First-principles data

Ba3SrPt8Ge2Sb6 (Fmm2) / r2SCAN (remark: doubtful: the cell and its end members may not have kept one structure) / enthalpy of mixing ΔH_mix from the P-4m2 end members Ba2Pt4GeSb3 and Sr2Pt4GeSb3 -0.065 meV/atom
ordered Ba0.5Sr1.5Pt4GeSb3 (Fmm2) / r2SCAN (remark: doubtful: the cell and its end members may not have kept one structure) / enthalpy of mixing ΔH_mix from the P-4m2 end members Ba2Pt4GeSb3 and Sr2Pt4GeSb3 0.422 meV/atom